DFT results

Crystal	Symmetry	Case	Functional	Remark	Result	experimental value
Ni₄N	P4̄3m	-	PBEsol	-	density 8.014 g/cm³; mean distance to the nearest neighbour 1.733 Å; lattice constant a 3.722 Å; mean distance from the Ni site to its first shell of neighbours 1.733 Å	-
SnCdSe₂	P4mm	-	rev-vdW-DF2	doubtful	density 5.933 g/cm³	-
cubic ZrBaO₃	-	relaxed from P4mm	PBEsol	-	density 6.285 g/cm³; mean distance to the nearest neighbour 2.263 Å; lattice constant a 4.181 Å; shortest distance from Zr to another atom 2.090 Å	density = 6.26 g/cm³ (cubic, theoretical (X-ray) density), a = 4.182 Å (cubic perovskite)
ZrSnPb₂O₆	P4/mmm	-	PBEsol	-	density 8.614 g/cm³; mean distance to the nearest neighbour 2.211 Å; lattice constant a 4.124 Å; lattice constant c 8.163 Å; mean distance from the Sn site to its 6 nearest neighbours 2.046 Å	-
AuNiIn8	C222	-	PBE	-	density 8.002 g/cm³; mean distance to the nearest neighbour 2.735 Å; lattice constant a 6.418 Å; lattice constant b 11.83 Å; lattice constant c 6.421 Å; mean distance from the Ni site to its 8 nearest neighbours 2.720 Å	-
Hf₂WSiO₈	Pm	-	r2SCAN	-	density 8.794 g/cm³; mean distance to the nearest neighbour 1.922 Å; lattice constant a 4.683 Å; lattice constant b 2.991 Å; lattice constant c 9.393 Å; β of the conventional cell 90.10 °	-
AlTiIn₄As₅P	Cm	-	PBE	-	density 4.770 g/cm³; mean distance to the nearest neighbour 2.563 Å; lattice constant a 18.52 Å; lattice constant b 4.247 Å; lattice constant c 8.570 Å; β of the conventional cell 103.9 °	-
SnGe₃	C2/m	-	PBE	-	density 5.211 g/cm³; mean distance to the nearest neighbour 2.543 Å; lattice constant a 8.472 Å; lattice constant b 8.477 Å; lattice constant c 7.309 Å; β of the conventional cell 125.2 °	-